At the rVV10 level, hexagonal Mo1 Se4 Zr1 (P-6m2) (at the lattice parameters of TiMoSe4) (remark: without LO-TO splitting) shows a highest zone-center phonon of 314 cm⁻¹. At the r²SCAN level, tetragonal Au1 Pt2 Zn3 (P4/mmm) (external pressure of 3 GPa) (remark: without LO-TO splitting) shows a highest zone-center phonon of 215 cm⁻¹. At the r²SCAN level, rhombohedral Bi2 In2 O7 Sr1 (R32) (remark: without LO-TO splitting) shows a highest zone-center phonon of 764 cm⁻¹. At the SevenNet-l3i5 (machine-learned potential) level, orthorhombic Si2 Sn3 (Imm2) (ε_[010] = +1%, uniaxial) (remark: without LO-TO splitting) shows a highest zone-center phonon of 405 cm⁻¹. At the GGA-PBEsol level, YSi (Cmcm) (on the lattice of LuSi) (remark: without LO-TO splitting) shows a highest zone-center phonon of 399 cm⁻¹. According to PET-OMat-S (machine-learned potential), tetragonal Cu1 Ga5 Y1 (P4/mmm) (remark: without LO-TO splitting) has a highest zone-center phonon of 211 cm⁻¹. According to GGA-PBEsol, orthorhombic Mg3 O8 V2 (Cmce) (+1% (100) biaxial strain) (remark: without LO-TO splitting) has a highest zone-center phonon of 907 cm⁻¹. According to r²SCAN+D3(BJ)-ATM, cubic Mg2 O7 Ta2 (Fd-3m) (remark: without LO-TO splitting) has a highest zone-center phonon of 962 cm⁻¹.